DFT results

gas-phase reaction Sr(nacnac)2 → Sr(nacnac) + nacnac, nacnac: N,N'-dimethyl-2,4-pentanediiminato by ωB97M-V//PBE0-D3(BJ) (remark: not checked against measurements) -> bond dissociation enthalpy at 298 K 393.6 kJ/mol, Gibbs energy of reaction at 298 K and 1 bar 334 kJ/mol, Gibbs energy of reaction at 500 K and 1 bar 291 kJ/mol, Gibbs energy of reaction at 700 K and 1 bar 248 kJ/mol